DFT results

crystal & symmetry & case & functional & remark & result \\
\hline
cubic yttrium oxide & - & Si-Si pair (SiY–SiY) & PBE0 & the host may rearrange around Si_Y–Si_Y(0); the host may rearrange around Si_Y–Si_Y(-2) & transition level above valence band (0/-2) 5.26 eV \\
Bi12SiO20 & I23 & interstitial O & DD-RSH-CAM & - & transition level above valence band (+2/0) 1.24 eV; transition level below conduction band (+2/0) 3.03 eV; transition level above valence band (0/-1) 2.01 eV; transition level below conduction band (0/-1) 2.26 eV; transition level above valence band (-1/-2) 2.28 eV; transition level below conduction band (-1/-2) 1.99 eV \\
thorium nitride bromide & No. 129 & O at the N position (ON) & r2SCAN+rVV10 with HSE06 band edges & - & transition level above valence band (+1/0) 3.60 eV; transition level below conduction band (+1/0) 0.02 eV \\
post-aragonite barium carbonate & - & K at the Ba position (KBa) & DD-RSH-CAM & further charges may be stable & transition level above valence band (0/-1) 1.79 eV; transition level below conduction band (0/-1) 7.00 eV \\
LN-type zinc metatitanate & - & interstitial O ($\mathrm{O_{i}}$) & DFT-HSE06 & - & transition level above valence band (+1/0) 1.00 eV; transition level below conduction band (+1/0) 3.56 eV; transition level above valence band (0/-2) 2.51 eV; transition level below conduction band (0/-2) 2.06 eV \\
Ba6SnNb4O18 & R-3m & Sn on Ba's site, site 6c at 0 0 0.09 & DFT-HSE06 & - & transition level above valence band (+2/0) 1.89 eV; transition level below conduction band (+2/0) 2.88 eV \\
HgCd$_{2}$S$_{3}$ & No. 36 & Hg-on-Cd antisite defect (HgCd) & DD-RSH-CAM & further charges may be stable & transition level above valence band (+2/0) 0.21 eV; transition level below conduction band (+2/0) 1.85 eV \\
zinc telluride & - & missing Zn atom (VZn) & DFT-HSE06 & - & transition level above valence band (0/-1) 0.29 eV; transition level below conduction band (0/-1) 1.95 eV; transition level above valence band (-1/-2) 0.46 eV; transition level below conduction band (-1/-2) 1.78 eV \\